At the r2SCAN meta-GGA level, the recoil ejection of Si2HF3 from the surface of Si(111):H (1 H per top Si) + 2.6 HF/nm² (Si2HF3 group with 2 Si–Si bonds to the solid and its Si at 2.96 Å below the outermost atom, launched as a whole along the outward normal, 1.15 nm² surface cell, T = 0 K) (remark: this method missed its lab check on differences between elements' cohesive energies) shows a frozen-atom removal energy (to take neutral Si2HF3 far away with every atom frozen) of 5.04 eV.